reduced-density amorphous InGaZnO4 (ρ = 5.53 g cm⁻³), O atom (bonded to 2 In and 1 Ga; 2.54 Å from the defect) at interstitial H (charge +1; as a hydroxyl; nearest metals In at 2.7 Å, In at 2.7 Å, Ga at 2.9 Å, In at 3.6 Å and Ga at 4.0 Å) by r²SCAN (remark: not checked against measurements; a learned potential made the glass; without the cell's charged background, about 0.2 eV higher per unit of positive charge; with the core hole its sign may differ) => initial-state O 1s binding-energy shift (relative to its element's mean in the defect-free film) -0.32 eV, initial-state O 1s binding-energy shift (relative to the same atom without the defect) 0.10 eV
amorphous In-Ga-Zn oxide (In:Ga:Zn = 1:3:2), O atom (bonded to 2 In and 2 Ga; 3.91 Å from the defect) at an O vacancy holding one H (charge -1; as H on metal; the missing O was bonded to 1 In, 1 Ga and 1 Zn; nearest metals Zn at 1.5 Å, Ga at 1.6 Å, In at 2.4 Å, Ga at 3.1 Å and Zn at 3.3 Å) by r²SCAN (remark: not checked against measurements; a learned potential made the glass; the structure isn't a minimum in HSE06; metals trap two of the electrons, and in HSE06 such forms are almost never as stable as charge +1; without the cell's charged background, about 0.2 eV higher per unit of positive charge; with the core hole its sign may differ) => initial-state O 1s binding-energy shift (relative to its element's mean in the defect-free film) 0.38 eV, initial-state O 1s binding-energy shift (relative to the same atom without the defect) -0.04 eV